Task: estimate the transition-state theory on optB88-vdW//r²SCAN+rVV10 result for the reaction [C6H5N]H* + Y(MeCp)3 → [C6H5N]Y(MeCp)2* + MeCpH (Y(MeCp)3 = tris(methylcyclopentadienyl)yttrium) at a full inhibitor layer of aniline (bound by aniline → C6H6N* + ½ H2; 4.5 per nm²), less one molecule per cell, on bare TiN(100) (1.78 nm² cell, gas at 10 Pa) (remark: not checked against measurements; from a constrained structure, not a true saddle; the final products' energy is unknown; with estimated vibrations).
Answer: log10(r_net / s⁻¹) per site at 150 °C, competing reactions neglected -35.5, log10(r_net / s⁻¹) per site at 250 °C, competing reactions neglected -29.2 and log10(r_net / s⁻¹) per site at 350 °C, competing reactions neglected -24.9

Q: What does r²SCAN+rVV10 give for triisobutylaluminium adsorbed on a full inhibitor layer of (dimethylamino)trimethylsilane (bound by SiMe3(NMe2) + H* → SiC3H9* + C2H7N; 2.8 per nm²), less one molecule per cell, on amorphous SiO2 with 4.1×10¹⁴ OH/cm² (in-plane cell area 1.45 nm²) (remark: not checked against measurements; one patch of a glass that a learned potential made; the slab has a lower form)?
A: The molecular adsorption energy, E(surface + molecule) − E(surface) − E(molecule) is -1.08 eV.

Task: estimate the transition-state theory on rev-vdW-DF2//r²SCAN+rVV10 result for the reaction Hf(NEtMe)4 → C12H31HfN4* + H* (by C-H scission; Hf(NEtMe)4 = tetrakis(ethylmethylamido)hafnium) on 1 ML H(fcc)/Ru(0001) (1.01 nm² surface unit cell, gas-phase pressure of 10 Pa) (remark: this method missed its lab check on sticking probabilities; another reaction may be faster; crowded by its periodic images).
Answer: Arrhenius activation energy for reaction from the adsorbed state (250 °C) 1.02 eV, common logarithm of the forward reaction rate coefficient (per second, from the adsorbed state) at 250 °C 2.6, decadic logarithm of the reverse reaction rate constant, k in s⁻¹, at 250 °C 7.8 and log10 γ (γ = reaction probability per collision) at 250 °C -7.3

Task: estimate the transition-state theory on rev-vdW-DF2//r²SCAN+rVV10 result for the reaction O-H* + Hf(MeCp)2Me(OMe) → O-Hf(MeCp)2Me* + MeOH (Hf(MeCp)2Me(OMe) = methoxo(methyl)bis(methylcyclopentadienyl)hafnium) at a full inhibitor layer of ethanol (bound by EtOH + OH* → C2H5O* + H2O; 5.9 per nm²) on amorphous HfO2 with 6.7×10¹⁴ OH/cm² (1.19 nm² surface unit cell, gas-phase pressure of 10 Pa) (remark: not checked against measurements; a surface atom is drawn up, over an unknown barrier; an unconfirmed saddle; one patch of a glass that a learned potential made; with estimated vibrations).
Answer: Arrhenius activation energy for reaction from the adsorbed state (250 °C) 2.78 eV, common logarithm of the forward reaction rate coefficient (per second, from the adsorbed state) at 250 °C -16.0, decadic logarithm of the reverse reaction rate constant, k in s⁻¹, at 250 °C 5.0 and log10 γ (γ = reaction probability per collision) at 250 °C -28.9

Task: estimate the transition-state theory on rev-vdW-DF2//r²SCAN+rVV10 result for the reaction 2 SiC4H11O3* → Si2C4H13O6* + C4H9* at a full inhibitor layer of butyltrihydroxysilane (bound by Si(nBu)(OH)3 → SiC4H11O3* + ½ H2; 5.2 per nm²) on clean Mo(110) (in-plane cell area 1.54 nm²) (remark: r2SCAN+rVV10 missed its lab check on layers' densities and losses; from a constrained structure, not a true saddle; the products may lie far above their lowest places; with estimated vibrations).
Answer: decadic logarithm of the reverse reaction rate constant, k in s⁻¹, at 250 °C 9.8

Task: estimate the rev-vdW-DF2//r²SCAN+rVV10 result for the reaction SiH(NMe2)3 → SiH(NMe2)2* + NMe2* (SiH(NMe2)3 = tris(dimethylamino)silane) at a full inhibitor layer of butanethiol (bound by BuSH → C4H9S* + ½ H2; 6.1 per nm²) on clean W(110) (in-plane cell area 1.48 nm²) (remark: not checked against measurements; from a constrained structure, not a true saddle).
Answer: TS energy relative to separated reactants 9.25 eV, activation energy E_a referenced to the adsorbed state 9.65 eV and E_TS(inhibited) − E_TS(uninhibited), each at its best site 10.98 eV

Q: What does transition-state theory on optB88-vdW//r²SCAN+rVV10 give for the reaction Ru(EtCp)2 → Ru(EtCp)* + EtCp* (Ru(EtCp)2 = bis(ethylcyclopentadienyl)ruthenium) on bare NiSi(010), in the setting Pnma, whose b is the shortest axis (1.13 nm² cell, gas at 10 Pa) (remark: r2SCAN+rVV10 missed its lab check on sticking probabilities; a higher saddle may lie on the way; crowded by its periodic images; the adsorbed molecule has a nearly broken bond; the slab has a lower form)?
A: The Arrhenius activation energy for reaction from the adsorbed state (250 °C) is 0.38 eV and the common logarithm of the forward reaction rate coefficient (per second, from the adsorbed state) at 250 °C is 9.7.

Task: estimate the transition-state theory on rev-vdW-DF2//r²SCAN+rVV10 result for tetrakis(dimethylamido)hafnium adsorbed on a full inhibitor layer of pinacolborane (bound by HBpin + H* → BC6H12O2* + H2; 1.7 per nm²), less one molecule per cell, on amorphous Si3N4, surface groups: 4.3 NH2/nm² + 4.3 NH/nm² (1.16 nm² surface unit cell, gas-phase pressure of 10 Pa) (remark: not checked against measurements; crowded by its periodic images; one patch of a glass that a learned potential made; the slab has a lower form; with estimated vibrations).
Answer: log10 θ_eq of the intact molecule at 250 °C, neglecting reactions -11.8

Q: What does HSE06-D3(BJ)//r²SCAN+rVV10 give for the reaction Mo(cht)(CO)2* + H2 → Mo(cht)(CO)(H2)* + CO on AlN(0001), with NH2 on three in four of the top Al atoms and NH3 on the rest, carrying the product of Mo(cht)(CO)3 → Mo(cht)(CO)2* + CO (in-plane cell area 1.00 nm²) (remark: not checked against measurements; the ligand could probably leave far faster unaided; the polar slab has an unscreened field)?
A: The activation energy E_a referenced to the adsorbed state is 1.90 eV and the TS energy relative to separated reactants is 1.80 eV.

Task: estimate the transition-state theory on ωB97M-V//r²SCAN+rVV10 result for the reaction Si-H* + Hf(MeCp)2Me(OMe) → Si-Me* + HfH(MeCp)2(OMe) (Hf(MeCp)2Me(OMe) = methoxo(methyl)bis(methylcyclopentadienyl)hafnium) on Si(110):H with one Si–H bond per top-layer atom (1.25 nm² surface unit cell, gas-phase pressure of 10 Pa) (remark: r2SCAN+rVV10 missed its lab check on sticking probabilities; with estimated vibrations).
Answer: log10(r_net / s⁻¹) per site at 150 °C, competing reactions neglected -20.3, log10(r_net / s⁻¹) per site at 250 °C, competing reactions neglected -16.9, log10(r_net / s⁻¹) per site at 350 °C, competing reactions neglected -14.6 and log10(r_net / s⁻¹) per site at 450 °C, competing reactions neglected -12.9

Q: What does rev-vdW-DF2//r²SCAN+rVV10 give for the reaction Ru(EtCp)2 → C14H17Ru* + H* (by C-H scission; Ru(EtCp)2 = bis(ethylcyclopentadienyl)ruthenium) at a full inhibitor layer of butanethiol (bound by BuSH → C4H9S* + ½ H2; 5.9 per nm²), less one molecule per cell, on clean Cu(100) (in-plane cell area 1.01 nm²) (remark: not checked against measurements; a surface atom is drawn up, over an unknown barrier; the reference layer relaxed to a lower form)?
A: The reaction energy with the products still adsorbed, referenced to the separated reactants is 1.09 eV.

Q: What does r²SCAN+rVV10 give for tricarbonyl(trimethylenemethane)ruthenium adsorbed on a full inhibitor layer of ethanol (bound by EtOH + OH* → C2H5O* + H2O; 3.4 per nm²), less one molecule per cell, on Mo native oxide, modeled as a-MoO3 with 4.1 OH/nm² (in-plane cell area 1.46 nm²) (remark: not checked against measurements; one patch of a glass that a learned potential made)?
A: The molecular adsorption energy, E(surface + molecule) − E(surface) − E(molecule) is -0.66 eV.

Task: estimate the r²SCAN+rVV10 result for the reaction Ru(dmbd)(CO)3 → C9H9O3Ru* + H* (by C-H scission; Ru(dmbd)(CO)3 = tricarbonyl(2,3-dimethylbutadiene)ruthenium) on clean NiAl(110) (in-plane cell area 0.92 nm²) (remark: this method missed its lab check on barriers; other bonds change too; the adsorbed molecule has a nearly broken bond).
Answer: activation energy E_a referenced to the adsorbed state 1.06 eV

Q: What does transition-state theory on ωB97M-V//r²SCAN+rVV10 give for the reaction [C6H6N]* + HfCl4 → Cl* + [C6H6N]HfCl3 at a full inhibitor layer of aniline (bound by aniline + OH* → C6H6N* + H2O; 3.3 per nm²) on hydroxylated hexagonal La2O3(0001), with 10.0 OH per nm² (1.20 nm² cell, gas at 10 Pa) (remark: not checked against measurements; in the adsorbed product the ligand only bridges to the surface; other bonds change too; the slab has a lower form; the surface has many forms, and lower ones may exist; with estimated vibrations)?
A: The k_B T² d ln k_des/dT for the gaseous product at 250 °C is 1.48 eV and the log10 k in s⁻¹ for the product desorption step at 250 °C is 6.5.

Task: estimate the transition-state theory on HSE06-D3(BJ)//r²SCAN+rVV10 result for the reaction O-H* + Ru(PhEt)(Et-chd) → O-Ru(Et-chd)(PhEt·H)* (Ru(PhEt)(Et-chd) = (1-ethyl-1,4-cyclohexadiene)(ethylbenzene)ruthenium) on amorphous Si2N2O slab bearing NH2 (1.7 nm⁻²), OH (3.4 nm⁻²) and NH (3.4 nm⁻²) (1.18 nm² surface unit cell, gas-phase pressure of 10 Pa) (remark: r2SCAN+rVV10 missed its lab check on sticking probabilities; a higher saddle may lie on the way; a lower path may exist; an unconfirmed saddle; crowded by its periodic images; from a constrained structure, not a true saddle; its edge-sharing tetrahedra may be unusually reactive; one patch of a glass that a learned potential made; the slab has a lower form; with estimated vibrations).
Answer: common logarithm of the forward reaction rate coefficient (per second, from the adsorbed state) at 250 °C -5.0

Q: What does transition-state theory on r²SCAN+rVV10 give for the reaction Si3H8 → Si2H5* + SiH3* on adsorbate-free Ge(100) with p(2×2) dimer buckling (1.28 nm² surface unit cell, gas-phase pressure of 10 Pa) (remark: this method missed its lab check on sticking probabilities; a lower path may exist; with estimated vibrations)?
A: The log10(r_net / s⁻¹) per site at 150 °C, competing reactions neglected is -2.1, the log10(r_net / s⁻¹) per site at 250 °C, competing reactions neglected is -1.9, the log10(r_net / s⁻¹) per site at 350 °C, competing reactions neglected is -1.7 and the log10(r_net / s⁻¹) per site at 450 °C, competing reactions neglected is -1.6.

Task: estimate the rev-vdW-DF2//r²SCAN+rVV10 result for the reaction Hf(NEtMe)4 → Hf(NEtMe)3* + NEtMe* (Hf(NEtMe)4 = tetrakis(ethylmethylamido)hafnium) on amorphous Al2O3 with 7.2 × 10¹⁴ F atoms/cm² (in-plane cell area 2.22 nm²) (remark: r2SCAN+rVV10 missed its lab check on barriers; includes a rearrangement of the surface; one patch of a glass that a learned potential made; the slab has a lower form).
Answer: activation energy E_a referenced to the adsorbed state 0.84 eV

Q: What does r²SCAN+rVV10 give for the reaction O-H* + Ru(cymene)(chd) → O-Ru(chd)(cymene·H)* (Ru(cymene)(chd) = (1,3-cyclohexadiene)(p-cymene)ruthenium) on hydroxylated monoclinic ZrO2(-111), with 4.5 bridging OH per nm² (1.33 nm² cell)?
A: The length of the new H-C bond in the product is 1.10 Å and the length of the new Ru-O bond in the product is 2.39 Å.

Q: What does transition-state theory on optB88-vdW//r²SCAN+rVV10 give for the reaction butanal → C4H7O* + H* (by C-H scission, on the surface's metal atoms) on pristine cubic TaN(100), distorted (1.54 nm² surface unit cell, gas-phase pressure of 10 Pa) (remark: r2SCAN+rVV10 missed its lab check on sticking probabilities; a lower path may exist; a structure isn't fully relaxed; its electronic state is in doubt; the ideal slab's distortion is peculiar to this cell; with estimated vibrations)?
A: The decadic logarithm of the reverse reaction rate constant, k in s⁻¹, at 250 °C is 7.6 and the log10 γ (γ = reaction probability per collision) at 250 °C is 0.0.